compound; symmetry; system; method; result
K2MnI5; I4mm; -; PBEsol; mean atomic volume 41 A^3/atom
Y7Pt2Se2; Imm2; (010) surface, 22.6 Å film; optB88-vdW; calculated energy band gap 0.0 eV